Computed values

Q: What does r²SCAN give for half-Heusler TiNiSi(110) (7.9 Å thin film)?
A: The electron affinity is 3.98 eV.

Task: estimate the PBE result for the (100) surface of Sr4As2O (I4/mmm) (9.7 Å film).
Answer: electron affinity 2.12 eV

Q: What does PBE give for rhombohedral ordered Mg0.75Zn0.25O(11-20) (#166) (6.0 Å thin film)?
A: The electron affinity is 3.43 eV.

Q: What does vdW-DF2 give for an atomically thin sheet of delta-GaSe (#186) (layer number N = 1)?
A: The electron affinity is 3.95 eV.
Experiment gives GaSe (phase not stated) an electron affinity of 3.35 eV.

Q: What does HSE06@PBE give for cubic Rb2PtI6(111) (12.9 Å thin film)?
A: The electron affinity is 4.67 eV.

Q: What does HSE06@PBE give for rhombohedral MgGeN2(11-20) (#160) (6.4 Å thin film)?
A: The electron affinity is 3.77 eV.

Task: estimate the HSE06 result for an atomically thin sheet of Al2PN.
Answer: electron affinity 3.25 eV

Task: estimate the PBE result for wurtzite CdTe(10-10) (#186) (8.1 Å thin film).
Answer: electron affinity 3.95 eV
As measured, CdTe (F-43m) has an electron affinity of 4.28 eV (p-type).

Q: What does LDA give for antifluorite Li2S(111) (13.1 Å thin film)?
A: The electron affinity is 1.36 eV.

Task: estimate the HSE06@PBE result for trigonal ordered ZnSe0.5Te0.5(11-20) (#156) (4.1 Å thin film).
Answer: electron affinity 2.76 eV

Task: estimate the revPBE result for the (110) surface of zinc-blende GaSb (F-43m) (13.2 Å film).
Answer: electron affinity 3.76 eV
In the lab, it shows an electron affinity of 4.06 eV (single crystal, (110) face, photoelectric threshold minus gap).

Task: estimate the PW91 result for the (11-20) surface of CuInO2 (R3m) (3.4 Å film).
Answer: electron affinity 4.17 eV

Q: What does PBE give for the (010) surface of SiO2 (Pna21) (10.6 Å film)?
A: The electron affinity is 3.64 eV.
Measurements on SiO2 (phase not stated) find an electron affinity of 0.9 eV.

Q: What does PBE+D3(BJ) give for rhombohedral ordered Mg0.5Zn0.5O(11-20) (#160) (6.5 Å thin film)?
A: The electron affinity is 3.60 eV.

Task: estimate the PBE result for the (001) surface of HfSe2 (P21/c) (13.2 Å film).
Answer: electron affinity 4.41 eV

Q: What does PBEsol give for rhombohedral Li2NbBiO6(11-20) (#148) (10.4 Å thin film)?
A: The electron affinity is 6.26 eV.